Simulation summary

PET-OMAD-S+D3(BJ) (machine-learned potential) run on cubic titanium disulfide (Fd-3m), (001) in-plane biaxial strain of +1.5% finished: lowest Γ-point phonon frequency excluding acoustic modes (imaginary reported as negative) = 112.6 cm⁻¹
r²SCAN run on tantalum ditelluride (TaTe2), 2D sheet finished: lowest Γ-point phonon frequency excluding acoustic modes (imaginary reported as negative) = 97.78 cm⁻¹
GGA-PBE run on Pb2SrZr3O9 (P4/mmm) finished: lowest Γ-point phonon frequency excluding acoustic modes (imaginary reported as negative) = -115.1 cm⁻¹
MACE-MPA-0 (machine-learned potential) run on TiSbSe2Te2 (Pm) finished: lowest Γ-point phonon frequency excluding acoustic modes (imaginary reported as negative) = 45.75 cm⁻¹
PET-MAD-S 1.6 (machine-learned potential) run on In6As5Sb (Pm) finished: lowest Γ-point phonon frequency excluding acoustic modes (imaginary reported as negative) = 36.28 cm⁻¹
GFN1-xTB (tight binding) run on hcp ruthenium, external pressure of 8 GPa finished: lowest Γ-point phonon frequency excluding acoustic modes (imaginary reported as negative) = 170.3 cm⁻¹
PET-OMAD-S (machine-learned potential) run on Pb4GeSe3Te2 (Cm) finished: lowest Γ-point phonon frequency excluding acoustic modes (imaginary reported as negative) = 23.07 cm⁻¹
GGA-PBE run on Si3GeSn2 (I-4m2), external pressure of 2 GPa finished: lowest Γ-point phonon frequency excluding acoustic modes (imaginary reported as negative) = 62.25 cm⁻¹
MACE-MPA-0 (machine-learned potential) run on Be2TiGeO6 (R3) finished: lowest Γ-point phonon frequency excluding acoustic modes (imaginary reported as negative) = 116.4 cm⁻¹
SevenNet-l3i5 (machine-learned potential) run on zinc tin nitride (ZnSnN2) (R3m) finished: lowest Γ-point phonon frequency excluding acoustic modes (imaginary reported as negative) = 89.88 cm⁻¹
Stillinger-Weber (force field) run on Hg2ZnSe3 (I-4m2) finished: lowest Γ-point phonon frequency excluding acoustic modes (imaginary reported as negative) = 52.80 cm⁻¹
SevenNet-l3i5 (machine-learned potential) run on Y2Sc2GaN5 (R3m) finished: lowest Γ-point phonon frequency excluding acoustic modes (imaginary reported as negative) = 81.22 cm⁻¹
GGA-PBEsol run on Sn3SeTe2 (P-3m1), +2.4% biaxial (0001) strain at constant perpendicular cell length finished: lowest Γ-point phonon frequency excluding acoustic modes (imaginary reported as negative) = -40.77 cm⁻¹
GGA-PBEsol run on Ga2NAs (P-4m2), [100], [001] shear strain component = +1.12% finished: lowest Γ-point phonon frequency excluding acoustic modes (imaginary reported as negative) = 101.0 cm⁻¹
GGA-PBE run on L10 TiGa (P4/mmm), +2.4% uniaxial strain along [001], other dimensions held finished: lowest Γ-point phonon frequency excluding acoustic modes (imaginary reported as negative) = 178.0 cm⁻¹
SevenNet-l3i5 (machine-learned potential) run on Cu3Si4O12 (Im-3) finished: lowest Γ-point phonon frequency excluding acoustic modes (imaginary reported as negative) = 196.1 cm⁻¹
SevenNet-l3i5 (machine-learned potential) run on L10 AuAg (P4/mmm) finished: lowest Γ-point phonon frequency excluding acoustic modes (imaginary reported as negative) = 92.45 cm⁻¹
SevenNet-0 (machine-learned potential) run on YSi2TaO8 (I-4m2) finished: lowest Γ-point phonon frequency excluding acoustic modes (imaginary reported as negative) = 127.1 cm⁻¹
PET-OMat-S (machine-learned potential) run on cubic perovskite CaMoO3 (Pm-3m) finished: lowest Γ-point phonon frequency excluding acoustic modes (imaginary reported as negative) = -114.6 cm⁻¹
SevenNet-0 (machine-learned potential) run on LaYSc2O6 (P4/mmm) finished: lowest Γ-point phonon frequency excluding acoustic modes (imaginary reported as negative) = -212.5 cm⁻¹
PET-MAD-S 1.6 (machine-learned potential) run on cubic perovskite KSnI3 (Pm-3m) finished: lowest Γ-point phonon frequency excluding acoustic modes (imaginary reported as negative) = -47.83 cm⁻¹
PET-OMat-S (machine-learned potential) run on cadmium sulfide (CdS), 2D sheet finished: lowest Γ-point phonon frequency excluding acoustic modes (imaginary reported as negative) = 58.25 cm⁻¹
GGA-PBE run on ordered Zn0.25Cd0.75Te (P-43m), uniaxially strained by -2.4% along [110] finished: lowest Γ-point phonon frequency excluding acoustic modes (imaginary reported as negative) = -60.83 cm⁻¹
vdW-DF-cx run on Ag3SCl (R3) finished: lowest Γ-point phonon frequency excluding acoustic modes (imaginary reported as negative) = 59.24 cm⁻¹